DFT results

compound	system	functional	remark	Cu 2p3/2 core-level binding energy (CLBE, Fermi-level reference, aligned to one measured peak) [eV]	Cu 2p3/2 core-level shift with respect to the substrate line [eV]	initial-state part of BE(Cu 2p3/2) − BE(substrate Cu 2p3/2) [eV]	final-state term of ΔEB(Cu 2p3/2) relative to the substrate peak [eV]
bare Cu(111)	surface Cu atom (bonded to 9 Cu, and to Cl of the adsorbate; level with the adsorbate-free surface's top heavy atom; one of 4 alike) beside reacted Si(nPr)Cl3 (split into C3H7Cl2Si (on Cu) and Cl (on Cu)), coverage 1.14 per nm²	r2SCAN ΔSCF on r2SCAN+rVV10 geometries	its lab check passed, but had no case like this; other products may be lower	932.58	-0.23	-0.36	0.13